According to HSE12s, tetragonal Pt<sub>4</sub>Pd<sub>6</sub>LiAu (space group I4/mmm) has a calculated E<sub>gap</sub> of 0.00 eV.